First-principles data

According to SevenNet-0 (machine-learned potential), Hf2CSe [P63/mmc] has a second-order elastic constant C44 of 67.05 GPa, a Poisson's ratio νH in the Hill approximation of 0.287, a polycrystalline longitudinal sound velocity of 4.610 km/s, a S-wave velocity of the polycrystalline material of 2.518 km/s and a θD from elastic constants of 332.0 K.

At the SevenNet-0 (machine-learned potential) level, Li4HgN2 [R-3m] shows a second-order elastic constant C44 of 36.39 GPa, a Poisson's ratio νH in the Hill approximation of 0.270, a polycrystalline longitudinal sound velocity of 4.707 km/s, a S-wave velocity of the polycrystalline material of 2.644 km/s and a θD from elastic constants of 385.2 K.

According to PET-OMAD-S (machine-learned potential), TaWSi2As2 [P4mm] has a second-order elastic constant C44 of 99.50 GPa, a Poisson's ratio νH in the Hill approximation of 0.277, a polycrystalline longitudinal sound velocity of 5.274 km/s, a S-wave velocity of the polycrystalline material of 2.930 km/s and a θD from elastic constants of 390.0 K.

According to PET-OMat-S (machine-learned potential), PbZnSSe [P3m1] has a second-order elastic constant C44 of 21.06 GPa, a Poisson's ratio νH in the Hill approximation of 0.304, a polycrystalline longitudinal sound velocity of 3.427 km/s, a S-wave velocity of the polycrystalline material of 1.818 km/s and a θD from elastic constants of 203.6 K.

According to PET-OMAD-S+D3(BJ) (machine-learned potential), Cd2HgZn2Te5 [R3m] has a second-order elastic constant C44 of 13.28 GPa, a Poisson's ratio νH in the Hill approximation of 0.352, a polycrystalline longitudinal sound velocity of 3.257 km/s, a S-wave velocity of the polycrystalline material of 1.556 km/s and a θD from elastic constants of 166.6 K.

According to PET-OMAD-S (machine-learned potential), ordered In0.2Ga0.8Sb [I-4] has a second-order elastic constant C44 of 32.50 GPa, a Poisson's ratio νH in the Hill approximation of 0.278, a HV (empirical estimate) of 3.672 GPa, a polycrystalline longitudinal sound velocity of 3.751 km/s, a S-wave velocity of the polycrystalline material of 2.081 km/s and a θD from elastic constants of 223.0 K.

At the SevenNet-0 (machine-learned potential) level, HfNiCuSi2 [I-4m2] shows a second-order elastic constant C44 of 45.62 GPa, a Poisson's ratio νH in the Hill approximation of 0.390, a polycrystalline longitudinal sound velocity of 4.915 km/s, a S-wave velocity of the polycrystalline material of 2.086 km/s and a θD from elastic constants of 291.6 K.

At the MACE-MPA-0 (machine-learned potential) level, ScTiCuGa [P4mm] (remark: doubtful: it relaxed to a cell whose proportions differ from the given one's by over 8%) shows a second-order elastic constant C44 of 63.68 GPa, a Poisson's ratio νH in the Hill approximation of 0.317, a polycrystalline longitudinal sound velocity of 4.950 km/s, a S-wave velocity of the polycrystalline material of 2.562 km/s and a θD from elastic constants of 335.4 K.